Calculated properties

| Compound | Symmetry | Case | Functional | Remark | DSS [MHz] | Magnitude of the spin-spin contribution to the fine-structure parameter E [MHz] |
|---|---|---|---|---|---|---|
| cubic diamond (C) | - | v(C)–O(C) pair, -2 charge state, spin-1, near-Cs symmetry | PBEsol on HSE06 geometries | such values missed their lab check; not corrected for spin contamination; values under 150 MHz may be the supercell's | 2746 | 64 |
| 4H-SiC | P63mc | Cl on C's site next to a vacancy of Si, 4H polytype, charge +2, spin 3/2, on the hexagonal site of Si and the quasi-cubic site of C, about Cs symmetry | PBEsol on HSE06 geometries | such values missed their lab check; a state with opposed spins is lower; the ground state is unsure; not corrected for spin contamination; values under 150 MHz may be the supercell's | 1090 | 3 |
| alpha-quartz SiO2 | - | H(i)–v(Si) pair, q = +1, S = 1, approximate C1 symmetry | r2SCAN on HSE06 geometries | such values missed their lab check; not corrected for spin contamination; values under 150 MHz may be the supercell's | 60654 | 62 |
| diamond cubic Si | - | v(Si)–B(Si) pair, charge state -1, S = 1, approximately C_3v symmetry | DD-PBE0 on HSE06 geometries | such values missed their lab check; not corrected for spin contamination | 755 | 0.00 |
| wurtzite AlN | P6_3mc, hexagonal | C(N) center, q = +1, S = 1, approximate C1 symmetry | r2SCAN on HSE06 geometries | such values missed their lab check; not corrected for spin contamination; values under 150 MHz may be the supercell's | 14954 | 70 |